DFT results

Crystal, System, Functional, Remark, Result
amorphous InGaZnO4 cooled from the melt at 3 K/ps, "O atom (neighbours Ga at 1.85 Å (which has 4 O), In at 2.12 Å (6 O), Zn at 2.13 Å (4 O), In at 2.52 Å (6 O)), defect-free, quenched sample 8, 1 eV broadening, energy scale calibrated to ZnO's measured peak", r2SCAN with a full core hole, not checked against measurements; a learned potential made the glass, peak cross-section of the O K-edge absorption (1st of 3 peaks) 0.93 Mb; peak cross-section of the O K-edge absorption (2nd of 3 peaks) 0.96 Mb; peak cross-section of the O K-edge absorption (3rd of 3 peaks) 0.96 Mb
amorphous In-Ga-Zn oxide (In:Ga:Zn = 1:1:2), "O atom (neighbours Ga at 1.82 Å (which has 4 O), Ga at 1.86 Å (4 O), Zn at 2.03 Å (4 O)), defect-free, quenched sample 5, 1 eV broadening, energy scale calibrated to ZnO's measured peak", r2SCAN with a full core hole, not checked against measurements; a learned potential made the glass, peak cross-section of the O K-edge absorption (1st of 2 peaks) 1.34 Mb; peak cross-section of the O K-edge absorption (2nd of 2 peaks) 0.42 Mb
amorphous 4:1:1 indium-gallium-zinc oxide, "O atom (neighbours Ga at 2.01 Å (which has 6 O), In at 2.14 Å (5 O), In at 2.19 Å (6 O)), defect-free, quenched sample 5, rearranged to a lower form, 1 eV broadening, energy scale calibrated to ZnO's measured peak", r2SCAN with a full core hole, not checked against measurements; a learned potential made the glass, peak cross-section of the O K-edge absorption (1st of 5 peaks) 0.83 Mb; peak cross-section of the O K-edge absorption (2nd of 5 peaks) 0.72 Mb; peak cross-section of the O K-edge absorption (3rd of 5 peaks) 0.63 Mb; peak cross-section of the O K-edge absorption (4th of 5 peaks) 0.71 Mb; peak cross-section of the O K-edge absorption (5th of 5 peaks) 0.39 Mb
amorphous In-Ga oxide (In:Ga = 2:1), "O atom (neighbours In at 2.09 Å (which has 6 O), In at 2.17 Å (6 O), In at 2.22 Å (6 O)), defect-free, quenched sample 8, 1 eV broadening, energy scale calibrated to ZnO's measured peak", r2SCAN with a full core hole, not checked against measurements; a learned potential made the glass, peak cross-section of the O K-edge absorption (1st of 3 peaks) 0.98 Mb; peak cross-section of the O K-edge absorption (2nd of 3 peaks) 0.74 Mb; peak cross-section of the O K-edge absorption (3rd of 3 peaks) 0.38 Mb
amorphous Ga-Zn-O with Ga:Zn = 2:1, "O atom (neighbours Ga at 1.86 Å (which has 4 O), Zn at 2.03 Å (4 O), Zn at 2.05 Å (4 O), Zn at 2.11 Å (5 O)), defect-free, quenched sample 5, 1 eV broadening, energy scale calibrated to ZnO's measured peak", r2SCAN with half a core hole, not checked against measurements; a learned potential made the glass, peak cross-section of the O K-edge absorption (1st of 2 peaks) 1.42 Mb; peak cross-section of the O K-edge absorption (2nd of 2 peaks) 0.90 Mb
amorphous In-Zn-O with In:Zn = 2:1, "O atom (neighbours In at 2.04 Å (which has 5 O), In at 2.09 Å (6 O), In at 2.12 Å (5 O)), defect-free, quenched sample 3, rearranged to a lower form, 1 eV broadening, energy scale calibrated to ZnO's measured peak", LAK with a full core hole on r2SCAN geometries, not checked against measurements; a learned potential made the glass, peak cross-section of the O K-edge absorption (1st of 3 peaks) 1.01 Mb; peak cross-section of the O K-edge absorption (2nd of 3 peaks) 0.58 Mb; peak cross-section of the O K-edge absorption (3rd of 3 peaks) 0.60 Mb
amorphous In-Zn oxide (In:Zn = 1:1), "O atom (neighbours Zn at 1.99 Å (which has 4 O), In at 2.13 Å (5 O), In at 2.14 Å (5 O), In at 2.15 Å (5 O); 2.81 Å from the defect) at an O vacancy (charge +2; the missing O was bonded to 3 In and 1 Zn; nearest metals In at 2.0 Å, Zn at 2.2 Å, In at 2.4 Å, In at 2.5 Å and In at 3.5 Å), 1 eV broadening, energy scale calibrated to ZnO's measured peak", r2SCAN with a full core hole, not checked against measurements; a learned potential made the glass, peak cross-section of the O K-edge absorption (1st of 2 peaks) 1.03 Mb; peak cross-section of the O K-edge absorption (2nd of 2 peaks) 1.00 Mb
amorphous 2:3:1 indium-gallium-zinc oxide, "O atom (neighbours Ga at 1.90 Å (which has 4 O), Zn at 2.03 Å (4 O), In at 2.08 Å (4 O), In at 2.41 Å (5 O); 2.58 Å from the defect) at an O vacancy (charge +2; the missing O was bonded to 4 In; nearest metals In at 2.0 Å, In at 2.3 Å, In at 2.3 Å, In at 2.4 Å and Ga at 3.8 Å), 1 eV broadening, energy scale calibrated to ZnO's measured peak", r2SCAN with half a core hole, not checked against measurements; a learned potential made the glass; includes a lasting rearrangement of the glass, peak cross-section of the O K-edge absorption (1st of 2 peaks) 0.92 Mb; peak cross-section of the O K-edge absorption (2nd of 2 peaks) 1.29 Mb
amorphous 2:1:3 indium-gallium-zinc oxide, "O atom (neighbours Zn at 1.98 Å (which has 4 O), In at 2.15 Å (5 O), In at 2.20 Å (5 O), In at 2.27 Å (6 O)), defect-free, quenched sample 5, 1 eV broadening, energy scale calibrated to ZnO's measured peak", r2SCAN with half a core hole, not checked against measurements; a learned potential made the glass, peak cross-section of the O K-edge absorption (1st of 5 peaks) 1.25 Mb; peak cross-section of the O K-edge absorption (2nd of 5 peaks) 0.86 Mb; peak cross-section of the O K-edge absorption (3rd of 5 peaks) 0.79 Mb; peak cross-section of the O K-edge absorption (4th of 5 peaks) 0.51 Mb; peak cross-section of the O K-edge absorption (5th of 5 peaks) 0.42 Mb
amorphous In-Zn oxide (In:Zn = 1:2), "O atom (neighbours Zn at 1.83 Å (which has 4 O), Zn at 1.89 Å (4 O), Zn at 1.95 Å (4 O), Zn at 2.13 Å (5 O)), defect-free, quenched sample 6, 1 eV broadening, energy scale calibrated to ZnO's measured peak", r2SCAN with half a core hole, not checked against measurements; a learned potential made the glass, peak cross-section of the O K-edge absorption (1st of 4 peaks) 0.98 Mb; peak cross-section of the O K-edge absorption (2nd of 4 peaks) 1.17 Mb; peak cross-section of the O K-edge absorption (3rd of 4 peaks) 0.56 Mb; peak cross-section of the O K-edge absorption (4th of 4 peaks) 0.58 Mb
amorphous In-Ga-Zn oxide (In:Ga:Zn = 1:4:1), "O atom (neighbours Ga at 1.85 Å (which has 4 O), Ga at 1.88 Å (4 O), Ga at 1.89 Å (5 O); 3.83 Å from the defect) at an O vacancy (charge +2; the missing O was bonded to 1 In and 2 Ga; nearest metals Ga at 2.1 Å, In at 2.1 Å, Ga at 2.6 Å, Ga at 3.0 Å and In at 3.5 Å), 1 eV broadening, energy scale calibrated to ZnO's measured peak", LAK with a full core hole on r2SCAN geometries, not checked against measurements; a learned potential made the glass, peak cross-section of the O K-edge absorption (1st of 3 peaks) 1.20 Mb; peak cross-section of the O K-edge absorption (2nd of 3 peaks) 0.95 Mb; peak cross-section of the O K-edge absorption (3rd of 3 peaks) 0.57 Mb
amorphous In-Ga-Zn oxide (In:Ga:Zn = 1:2:1), "O atom (neighbours Ga at 1.81 Å (which has 4 O), Zn at 1.87 Å (3 O), In at 2.08 Å (5 O); 2.71 Å from the defect) at an O vacancy (charge 0; the missing O was bonded to 1 In, 1 Ga and 1 Zn; nearest metals Ga at 1.7 Å, In at 1.8 Å, Zn at 1.9 Å, Ga at 3.7 Å and In at 4.0 Å), 1 eV broadening, energy scale calibrated to ZnO's measured peak", r2SCAN with half a core hole, not checked against measurements; a learned potential made the glass, peak cross-section of the O K-edge absorption (1st of 4 peaks) 0.78 Mb; peak cross-section of the O K-edge absorption (2nd of 4 peaks) 0.83 Mb; peak cross-section of the O K-edge absorption (3rd of 4 peaks) 0.97 Mb; peak cross-section of the O K-edge absorption (4th of 4 peaks) 0.56 Mb
amorphous In-Ga-O with In:Ga = 1:2, "O atom (neighbours Ga at 1.84 Å (which has 4 O), Ga at 1.84 Å (4 O), In at 2.14 Å (7 O)), defect-free, quenched sample 3, 1 eV broadening, energy scale calibrated to ZnO's measured peak", r2SCAN with half a core hole, not checked against measurements; a learned potential made the glass, peak cross-section of the O K-edge absorption (1st of 2 peaks) 0.89 Mb; peak cross-section of the O K-edge absorption (2nd of 2 peaks) 1.27 Mb
amorphous 3:2:1 indium-gallium-zinc oxide, "O atom (neighbours Ga at 1.89 Å (which has 3 O), Zn at 1.93 Å (4 O), In at 2.11 Å (5 O); 3.18 Å from the defect) at an O vacancy (charge 0; the missing O was bonded to 2 In, 1 Ga and 1 Zn; nearest metals Zn at 1.7 Å, Ga at 1.7 Å, In at 2.6 Å, In at 3.0 Å and In at 3.7 Å), 1 eV broadening, energy scale calibrated to ZnO's measured peak", r2SCAN with a full core hole, not checked against measurements; a learned potential made the glass, peak cross-section of the O K-edge absorption (1st of 5 peaks) 0.68 Mb; peak cross-section of the O K-edge absorption (2nd of 5 peaks) 0.71 Mb; peak cross-section of the O K-edge absorption (3rd of 5 peaks) 0.70 Mb; peak cross-section of the O K-edge absorption (4th of 5 peaks) 0.72 Mb; peak cross-section of the O K-edge absorption (5th of 5 peaks) 0.44 Mb
amorphous In-Ga oxide (In:Ga = 1:5), "O atom (neighbours Ga at 1.83 Å (which has 4 O), Ga at 1.95 Å (5 O), In at 2.07 Å (4 O); 2.74 Å from the defect) at an O vacancy (charge +2; the missing O was bonded to 1 In and 2 Ga; nearest metals Ga at 2.2 Å, Ga at 2.4 Å, Ga at 2.8 Å, Ga at 2.8 Å and In at 2.9 Å), 1 eV broadening, energy scale calibrated to ZnO's measured peak", r2SCAN with a full core hole, not checked against measurements; a learned potential made the glass, peak cross-section of the O K-edge absorption (1st of 5 peaks) 1.02 Mb; peak cross-section of the O K-edge absorption (2nd of 5 peaks) 1.01 Mb; peak cross-section of the O K-edge absorption (3rd of 5 peaks) 0.73 Mb; peak cross-section of the O K-edge absorption (4th of 5 peaks) 0.40 Mb; peak cross-section of the O K-edge absorption (5th of 5 peaks) 0.47 Mb
amorphous 3:1:2 indium-gallium-zinc oxide, "O atom (neighbours Ga at 1.88 Å (which has 4 O), Zn at 1.94 Å (4 O), In at 2.13 Å (5 O), In at 2.39 Å (6 O)), defect-free, quenched sample 5, 1 eV broadening, energy scale calibrated to ZnO's measured peak", r2SCAN with a full core hole, not checked against measurements; a learned potential made the glass, peak cross-section of the O K-edge absorption (1st of 2 peaks) 1.16 Mb; peak cross-section of the O K-edge absorption (2nd of 2 peaks) 0.84 Mb
amorphous 1:3:2 indium-gallium-zinc oxide, "O atom (neighbours Ga at 1.87 Å (which has 4 O), Zn at 2.13 Å (5 O), Ga at 2.19 Å (5 O), In at 2.26 Å (6 O); 2.6 Å from the defect) at an O vacancy (charge +2; the missing O was bonded to 1 In and 2 Ga; nearest metals In at 2.2 Å, Ga at 2.4 Å, Ga at 2.8 Å, Ga at 2.9 Å and Zn at 3.0 Å), 1 eV broadening, energy scale calibrated to ZnO's measured peak", r2SCAN with half a core hole, not checked against measurements; a learned potential made the glass, peak cross-section of the O K-edge absorption (1st of 4 peaks) 1.36 Mb; peak cross-section of the O K-edge absorption (2nd of 4 peaks) 0.66 Mb; peak cross-section of the O K-edge absorption (3rd of 4 peaks) 0.92 Mb; peak cross-section of the O K-edge absorption (4th of 4 peaks) 0.87 Mb